DFT results

Formula	Space group	Case	Theory	Defect formation energy [eV]
W<sub>4</sub>Se<sub>7</sub>Te	Cm, monoclinic	neutral W vacancy (site 1 of 4), pure-element reservoirs, 24-atom supercell	PBE+D3(BJ)	4.52
Pb<sub>2</sub>SnS<sub>2</sub>Se	P3m1, trigonal	neutral S antisite on the Pb site (next to 3 S and 3 Se), pure-element reservoirs, 24-atom supercell	GGA-PBE	2.24